transition-state theory on optB88-vdW//r²SCAN+rVV10 gives H2O adsorbed on a full inhibitor layer of butanal (bound by butanal → C4H7O* + ½ H2; 5.6 per nm²) on clean TiN(100) surface (cell footprint 1.78 nm²) (remark: r2SCAN+rVV10 missed its lab check on layers' densities and losses; includes a rearrangement of the surface) a Arrhenius activation energy of molecular desorption (250 °C) of 1.00 eV, a log10 of the rate constant of molecular desorption in s⁻¹ (150 °C) of 5.0, a log10 of the rate constant of molecular desorption in s⁻¹ (250 °C) of 7.3, a log10 of the rate constant of molecular desorption in s⁻¹ (350 °C) of 8.9 and a log10 of the rate constant of molecular desorption in s⁻¹ (450 °C) of 10.0.

transition-state theory on HSE06-D3(BJ)//r²SCAN+rVV10 predicts that HfCl4 adsorbed on a full inhibitor layer of bis(dimethylamino)dimethylsilane (bound by SiMe2(NMe2)2 + H* → SiC4H12N* + C2H7N; 2.0 per nm²) on amorphous MoO3 with 4.1 OH per nm² (a model of molybdenum's native oxide) (1.46 nm² cell) (remark: not checked against measurements; one patch of a glass that a learned potential made; with estimated vibrations) has a Arrhenius activation energy of molecular desorption (250 °C) of 0.92 eV, a log10 of the rate constant of molecular desorption in s⁻¹ (150 °C) of 6.8, a log10 of the rate constant of molecular desorption in s⁻¹ (250 °C) of 9.0 and a log10 of the rate constant of molecular desorption in s⁻¹ (350 °C) of 10.4.

transition-state theory on optB88-vdW//r²SCAN+rVV10 predicts that tetrakis(dimethylamido)hafnium adsorbed on a full inhibitor layer of benzenethiol (bound by PhSH → C6H5S* + ½ H2; 2.0 per nm²), less one molecule per cell, on bare W(110) (1.48 nm² cell) (remark: not checked against measurements; with estimated vibrations) has a Arrhenius activation energy of molecular desorption (250 °C) of 2.03 eV, a log10 of the rate constant of molecular desorption in s⁻¹ (150 °C) of -0.5, a log10 of the rate constant of molecular desorption in s⁻¹ (250 °C) of 4.1 and a log10 of the rate constant of molecular desorption in s⁻¹ (350 °C) of 7.2.

transition-state theory on HSE06-D3(BJ)//r²SCAN+rVV10 gives bis(acetylacetonato)dioxomolybdenum adsorbed on a full inhibitor layer of bis(dimethylamino)dimethylsilane (bound by SiMe2(NMe2)2 + H* → SiC4H12N* + C2H7N; 1.8 per nm²), less one molecule per cell, on amorphous Al2O3 with 7.2 OH per nm² (1.11 nm² cell) (remark: not checked against measurements; crowded by its periodic images; one patch of a glass that a learned potential made; the slab has a lower form; with estimated vibrations) a Arrhenius activation energy of molecular desorption (250 °C) of 1.95 eV, a log10 of the rate constant of molecular desorption in s⁻¹ (150 °C) of -1.8, a log10 of the rate constant of molecular desorption in s⁻¹ (250 °C) of 2.7 and a log10 of the rate constant of molecular desorption in s⁻¹ (350 °C) of 5.7.

transition-state theory on r²SCAN+rVV10 predicts that (benzene)(1,3-cyclohexadiene)ruthenium adsorbed on clean Cu(111) surface (cell footprint 0.88 nm²) has a Arrhenius activation energy of molecular desorption (250 °C) of 0.85 eV, a log10 of the prefactor of molecular desorption in s⁻¹ (250 °C) of 17.0, a log10 of the rate constant of molecular desorption in s⁻¹ (150 °C) of 6.9, a log10 of the rate constant of molecular desorption in s⁻¹ (250 °C) of 8.8, a log10 of the rate constant of molecular desorption in s⁻¹ (350 °C) of 10.1 and a log10 of the rate constant of molecular desorption in s⁻¹ (450 °C) of 11.0.

transition-state theory on HSE06-D3(BJ)//r²SCAN+rVV10 predicts that (cyclopentadienyl)tris(dimethylamido)hafnium adsorbed on a full inhibitor layer of (dimethylamino)dimethyl(octyl)silane (bound by SiMe2(nOct)(NMe2) + H* → SiC10H23* + C2H7N; 2.8 per nm²), less one molecule per cell, on amorphous SiO2 with 4.1 OH per nm² (1.45 nm² cell) (remark: not checked against measurements; a better pose may have been missed; one patch of a glass that a learned potential made; the reference layer relaxed to a lower form; the slab has a lower form; with estimated vibrations) has a Arrhenius activation energy of molecular desorption (250 °C) of 0.78 eV, a log10 of the rate constant of molecular desorption in s⁻¹ (150 °C) of 9.8, a log10 of the rate constant of molecular desorption in s⁻¹ (250 °C) of 11.6 and a log10 of the rate constant of molecular desorption in s⁻¹ (350 °C) of 12.8.

transition-state theory on rev-vdW-DF2//r²SCAN+rVV10 predicts that tetraisopropoxohafnium adsorbed on bare Pt(111) (1.67 nm² cell) (remark: this method missed its lab check on desorption; its electronic state is in doubt) has a Arrhenius activation energy of molecular desorption (250 °C) of 2.28 eV, a log10 of the rate constant of molecular desorption in s⁻¹ (150 °C) of -5.5, a log10 of the rate constant of molecular desorption in s⁻¹ (250 °C) of -0.3, a log10 of the rate constant of molecular desorption in s⁻¹ (350 °C) of 3.2 and a log10 of the rate constant of molecular desorption in s⁻¹ (450 °C) of 5.8.

transition-state theory on HSE06-D3(BJ)//r²SCAN+rVV10 gives MoCl5 adsorbed on a full inhibitor layer of (dimethylamino)trimethylsilane (bound by SiMe3(NMe2) + H* → SiC3H9* + C2H7N; 2.3 per nm²), less one molecule per cell, on hydroxylated rutile SnO₂(110), with 4.7 terminal OH and 4.7 bridging OH per nm² (cell footprint 1.29 nm²) (remark: not checked against measurements; sensitive to the slab's thickness; with estimated vibrations) a Arrhenius activation energy of molecular desorption (400 °C) of 1.59 eV, a log10 of the rate constant of molecular desorption in s⁻¹ (250 °C) of 2.2, a log10 of the rate constant of molecular desorption in s⁻¹ (400 °C) of 5.7 and a log10 of the rate constant of molecular desorption in s⁻¹ (550 °C) of 7.8.

transition-state theory on optB88-vdW//r²SCAN+rVV10 predicts that MoCl5 adsorbed on a full inhibitor layer of benzoic acid (bound by PhCOOH → C7H5O2* + ½ H2; 2.0 per nm²), less one molecule per cell, on clean Mo(110) surface (cell footprint 1.54 nm²) (remark: not checked against measurements; the adsorbed precursor has a lower state, perhaps behind a barrier; with estimated vibrations) has a Arrhenius activation energy of molecular desorption (400 °C) of 5.96 eV, a log10 of the rate constant of molecular desorption in s⁻¹ (250 °C) of -39.4, a log10 of the rate constant of molecular desorption in s⁻¹ (400 °C) of -26.6 and a log10 of the rate constant of molecular desorption in s⁻¹ (550 °C) of -18.4.

transition-state theory on rev-vdW-DF2//r²SCAN+rVV10 gives H2 adsorbed on disordered RuO2 layer on Ru(0001), with 3.8 OH per nm² (a model of ruthenium's native oxide), carrying the product of O-H* + Mo(NMe2)4 → O-Mo(NMe2)3* + HNMe2 (cell footprint 1.57 nm²) (remark: not checked against measurements; its electronic state is in doubt; one patch of a glass that a learned potential made; the precursor's own reaction is doubtful) a Arrhenius activation energy of molecular desorption (250 °C) of 0.14 eV, a log10 of the rate constant of molecular desorption in s⁻¹ (150 °C) of 10.8, a log10 of the rate constant of molecular desorption in s⁻¹ (250 °C) of 11.2, a log10 of the rate constant of molecular desorption in s⁻¹ (350 °C) of 11.4 and a log10 of the rate constant of molecular desorption in s⁻¹ (450 °C) of 11.5.

transition-state theory on rev-vdW-DF2//r²SCAN+rVV10 gives TiBr4 adsorbed on a full inhibitor layer of butanethiol (bound by BuSH → C4H9S* + ½ H2; 5.7 per nm²) on clean Ru(0001) surface (cell footprint 1.57 nm²) (remark: not checked against measurements; with estimated vibrations) a Arrhenius activation energy of molecular desorption (400 °C) of 0.50 eV, a log10 of the rate constant of molecular desorption in s⁻¹ (250 °C) of 11.9 and a log10 of the rate constant of molecular desorption in s⁻¹ (400 °C) of 13.0.

transition-state theory on HSE06-D3(BJ)//r²SCAN+rVV10 predicts that H2 adsorbed on Cu₂O(100) with 5.6 bridging OH/nm² standing in for copper's native oxide, carrying the product of the reaction O-H* + MoOF₄ → O-MoOF₃* + HF (cell footprint 1.43 nm²) (remark: not checked against measurements; its electronic state is in doubt; the precursor's own reaction is doubtful) has a Arrhenius activation energy of molecular desorption (250 °C) of 0.02 eV, a log10 of the rate constant of molecular desorption in s⁻¹ (150 °C) of 12.4, a log10 of the rate constant of molecular desorption in s⁻¹ (250 °C) of 12.5, a log10 of the rate constant of molecular desorption in s⁻¹ (350 °C) of 12.5 and a log10 of the rate constant of molecular desorption in s⁻¹ (450 °C) of 12.5.

transition-state theory on optB88-vdW//r²SCAN+rVV10 gives RuO4 adsorbed on Ge(100)-(2×1), with one H on each dimer atom (1.28 nm² cell) (remark: not checked against measurements; an electron probably moves on adsorption) a Arrhenius activation energy of molecular desorption (250 °C) of 0.55 eV, a log10 of the rate constant of molecular desorption in s⁻¹ (150 °C) of 8.6, a log10 of the rate constant of molecular desorption in s⁻¹ (250 °C) of 9.9, a log10 of the rate constant of molecular desorption in s⁻¹ (350 °C) of 10.8 and a log10 of the rate constant of molecular desorption in s⁻¹ (450 °C) of 11.3.

transition-state theory on r²SCAN+rVV10 gives HfCl4 adsorbed on a full inhibitor layer of bis(dimethylamino)dimethylsilane (bound by SiMe2(NMe2)2 → SiC4H12N* + C2H6N*; 1.3 per nm²) on bare cubic-phase TaN(100) with a distortion (cell footprint 1.54 nm²) (remark: not checked against measurements; its electronic state is in doubt; the ideal slab's distortion is peculiar to this cell; with estimated vibrations) a Arrhenius activation energy of molecular desorption (250 °C) of 1.70 eV, a log10 of the prefactor of molecular desorption in s⁻¹ (250 °C) of 18.0, a log10 of the rate constant of molecular desorption in s⁻¹ (150 °C) of -2.3, a log10 of the rate constant of molecular desorption in s⁻¹ (250 °C) of 1.6 and a log10 of the rate constant of molecular desorption in s⁻¹ (350 °C) of 4.2.

transition-state theory on optB88-vdW//r²SCAN+rVV10 predicts that (cyclopentadienyl)trimethoxohafnium adsorbed on a full inhibitor layer of (dimethylamino)trimethylsilane (bound by SiMe3(NMe2) + H* → SiC3H9* + C2H7N; 2.5 per nm²), less one molecule per cell, on amorphous HfO₂ film surface with an areal OH density of 6.7/nm² (cell footprint 1.19 nm²) (remark: not checked against measurements; one patch of a glass that a learned potential made; with estimated vibrations) has a Arrhenius activation energy of molecular desorption (250 °C) of 1.60 eV, a log10 of the rate constant of molecular desorption in s⁻¹ (150 °C) of 4.1, a log10 of the rate constant of molecular desorption in s⁻¹ (250 °C) of 7.8 and a log10 of the rate constant of molecular desorption in s⁻¹ (350 °C) of 10.2.

transition-state theory on optB88-vdW//r²SCAN+rVV10 gives H2 adsorbed on AlN(0001), with NH2 on three in four of the top Al atoms and NH3 on the rest, carrying the product of Mo(PhEt)2 → Mo(PhEt)* + PhEt (cell footprint 1.00 nm²) (remark: not checked against measurements; its electronic state is in doubt; the polar slab has an unscreened field; the precursor's own reaction is doubtful) a Arrhenius activation energy of molecular desorption (250 °C) of 0.02 eV, a log10 of the rate constant of molecular desorption in s⁻¹ (150 °C) of 11.8, a log10 of the rate constant of molecular desorption in s⁻¹ (250 °C) of 11.9, a log10 of the rate constant of molecular desorption in s⁻¹ (350 °C) of 11.9 and a log10 of the rate constant of molecular desorption in s⁻¹ (450 °C) of 11.9.